Simulation summary

crystal & symmetry & functional & remark & result & lab value \\
\hline
xenotime-type EuAsO$_4$ & - & HSE06+D3 & - & magnetization M 1.0 Bohr magnetons per atom & - \\
Pb2BrClF2 & P4mm & DFT-r2SCAN & - & B$_0$ 45 GPa & - \\
CsFeOSe & #12 & DFT-r2SCAN & - & volumetric mass density 4.23 g/cm3; energy relative to competing phases 47 meV/atom; atomisation energy per atom 4.02 eV/atom & - \\
LiFePdF6 & R3 & DFT-r2SCAN & the magnetic order is undecided & magnetization M 0.3 Bohr magnetons per atom & - \\
anti-Ruddlesden–Popper Ca4As2O & I4/mmm & DFT-PBE & - & volumetric mass density 3.37 g/cm3; energy relative to competing phases -60 meV/atom; atomisation energy per atom 4.10 eV/atom & - \\
NiB & Fm-3m & DFT-PBE & - & computed band-gap energy 0.0 eV & NiB (Cmcm): band gap 0 eV (metallic, no gap) \\
BaMgO$_2$ & #123 & r2SCAN+U & - & average volume per atom 16 A^3/atom & - \\
NiAlGe & #216 & DFT-PBE & - & ΔE$_f$ -0.4 eV/atom & - \\
Ca$_2$SnI$_6$ & #164 & DFT-HSE06 & - & computed E$_g$ (direct) 2.84 eV & - \\
Tm(OH)$_3$ & #9 & DFT-HSE06 & 4f levels left out & computed E$_g$ (direct) 6.86 eV & - \\
TlNiCl$_3$ & #221 & PBE0 & - & site magnetic moment (max.) 1.67 μB; J$_s$ 0.00 T; ferromagnetic stabilization energy relative to the lowest competing magnetic order -129 meV per magnetic atom & - \\
GdBi$_2$ & #129 & DFT-r2SCAN & - & ΔE$_f$ -0.6 eV/atom & - \\
Mg$_6$Sn$_2$Si & #71 & DFT-r2SCAN & - & shear modulus μ 40 GPa; elastic modulus 94 GPa & - \\
Gd2PtGe & Amm2 & DFT-r2SCAN & - & B$_0$ 93 GPa & - \\
NbV$_2$B$_6$ & #191 & DFT-PBE & - & magnetization M 0.0 Bohr magnetons per atom & - \\
TcCl$_4$ & #61 & r2SCAN+rVV10 & - & volumetric mass density 3.28 g/cm3; energy relative to competing phases -167 meV/atom; atomisation energy per atom 3.42 eV/atom & density 3.3 g/cm³ \\